First-principles data

rock-salt hafnium carbide in Fm-3m, no. 225
functional: SCAN
remark: doubtful: it includes the strain energy of another functional's geometry
formation energy from the elements: -1.09 eV/atom
experiment: formation enthalpy = -225.9 kJ/mol (cubic, 298 K)